DFT results

At the r2SCAN+rVV10 level, a surface O atom (bonded to H and Si, and to La of the adsorbate; donating an H bond to O; 0.4 Å below the adsorbate-free surface's top heavy atom) beside the adsorbed product of the step La-O-H* + HfCl4 → La-O-HfCl3* + HCl (earlier: LaCp3 binds at O-H and loses Cp as CpH, then H2O replaces the grafted group's Cp with OH, releasing CpH (twice)) on hydroxylated α-cristobalite SiO2(101) (single silanols, 4.9 OH/nm²) (surface coverage 0.61 nm⁻²) (remark: the product may have lower forms) shows a bond distance R(O–H) of 1.00 angstrom, a bond distance R(O–Si) of 1.62 angstrom, an O(surface)-La(adsorbate) bond distance of 2.79 angstrom and a length of the hydrogen bond donated to oxygen, measured between H and the acceptor of 1.71 angstrom. At the r2SCAN+rVV10 level, a surface O atom (bonded to H and 2 Al; accepting an H bond from O; level with the surface's top heavy atom; one of 21 alike) of hydroxylated alpha-phase Al2O3 (0001) with 15.3 × 10¹⁴ bridging OH groups per cm² shows a bond distance R(O–H) of 0.96 angstrom, a shortest O-Al bond distance of 1.83 angstrom, a largest bond length d(O–Al) of 1.94 angstrom and a H-bond distance as acceptor, measured to the H on the donor O of 2.12 angstrom.